[GAM] HfS₇Sn₃Te (space group P3m1), Sc_{Hf} defect, 1 in 4 (remark: doubtful: it includes the strain energy of another functional's geometry): ΔE_sub = 0.4 eV
[HSE06] Pb6Se3STe2 (space group C2): average volume per atom = 31 Å³/atom